Computed values

compound & space group & case & theory & strain at the best simple match to GaN(0001) [%] & strain at the best match to GaN(0001) that keeps its symmetry [%] & strain at the best simple match to GaN(0001) that keeps its symmetry [%] & smallest cell that fits GaN(0001) within 2% [Å²] \\
\hline
Li2Ca6Sc4O11 & R-3m & substrate: GaN(0001) & r2SCAN meta-GGA & 2.3 & 2.3 & 2.3 & 114 \\